When Cs2KGaAs2 (Ibam, no. 72) is calculated with r²SCAN+rVV10 shifted to the HSE06 gap, the refractive index in the long-wavelength limit is 2.63, the optical dielectric constant is 6.91, the n(589 nm) is 3.20, the Δn(λ → ∞) is 0.156, the 589 nm birefringence is 0.272 and the E_onset (direct absorption, α = 1/μm) is 1.73 eV.
We ran r²SCAN+rVV10 shifted to the HSE06 gap on Cs3ScPu2Se6 (C2/m) and found that its refractive index in the long-wavelength limit is 2.23, its optical dielectric constant is 4.99, its n(589 nm) is 2.36, its Δn(λ → ∞) is 0.157, its 589 nm birefringence is 0.231 and its E_onset (direct absorption, α = 1/μm) is 2.74 eV.
We ran r²SCAN+rVV10 shifted to the HSE06 gap on BaAl2S4 (Cccm) and found that its refractive index in the long-wavelength limit is 2.05, its optical dielectric constant is 4.21, its n(589 nm) is 2.11, its Δn(λ → ∞) is 0.038, its 589 nm birefringence is 0.041 and its Vd is 28.
We ran r²SCAN shifted to the HSE06 gap on Mg2ZnCrN4 (I-42m, no. 121) and found that its refractive index in the long-wavelength limit is 2.57, its optical dielectric constant is 6.59, its n(589 nm) is 2.82, its Δn(λ → ∞) is 0.206, its 589 nm birefringence is 0.312 and its E_onset (direct absorption, α = 1/μm) is 2.83 eV.
When Eu2Zn(BO3)2 (C2/m, no. 12) is calculated with r²SCAN shifted to the HSE06 gap, the refractive index in the long-wavelength limit is 1.92, the optical dielectric constant is 3.68, the n(589 nm) is 2.00, the Δn(λ → ∞) is 0.098, the 589 nm birefringence is 0.127 and the E_onset (direct absorption, α = 1/μm) is 2.71 eV.
We ran r²SCAN shifted to the HSE06 gap on Cu3B7O13Cl (F-43c, no. 219) and found that its refractive index in the long-wavelength limit is 1.79, its optical dielectric constant is 3.19, its n(589 nm) is 1.82, its Vd is 32, its E_onset (direct absorption, α = 1/μm) is 3.57 eV and its calculated E_onset − Eg is 0.02 eV.
When C10H10O5Pb (P-1) is calculated with r²SCAN+rVV10 shifted to the HSE06 gap, the refractive index in the long-wavelength limit is 1.79, the optical dielectric constant is 3.22, the n(589 nm) is 1.83, the Δn(λ → ∞) is 0.172, the 589 nm birefringence is 0.192 and the Vd is 29.
We ran r²SCAN shifted to the HSE06 gap on Ce2MnO2Te2 (C2/m, no. 12) and found that its refractive index in the long-wavelength limit is 2.63, its optical dielectric constant is 6.93, its n(589 nm) is 2.96, its Δn(λ → ∞) is 0.203, its 589 nm birefringence is 0.236 and its E_onset (direct absorption, α = 1/μm) is 2.11 eV.
When SrPuGeO5 (C2/c, no. 15) is calculated with r²SCAN shifted to the HSE06 gap, the refractive index in the long-wavelength limit is 1.86, the optical dielectric constant is 3.47, the n(589 nm) is 1.91, the Δn(λ → ∞) is 0.206, the 589 nm birefringence is 0.261 and the Vd is 23.
We ran r²SCAN+U shifted to the HSE06 gap on Ba3V(BO3)3 (R-3, no. 148) and found that its refractive index in the long-wavelength limit is 1.79, its optical dielectric constant is 3.19, its n(589 nm) is 1.81, its Δn(λ → ∞) is 0.017, its 589 nm birefringence is 0.020 and its Vd is 51.
When C14H14Cl4O (P-1, no. 2) is calculated with r²SCAN+rVV10 shifted to the HSE06 gap, the refractive index in the long-wavelength limit is 1.71, the optical dielectric constant is 2.93, the n(589 nm) is 1.73, the Δn(λ → ∞) is 0.065, the 589 nm birefringence is 0.068 and the Vd is 59.
When LiTbS2 (R-3m) is calculated with r²SCAN shifted to the HSE06 gap, the refractive index in the long-wavelength limit is 2.32, the optical dielectric constant is 5.40, the n(589 nm) is 2.44, the Δn(λ → ∞) is 0.095, the 589 nm birefringence is 0.115 and the Vd is 15.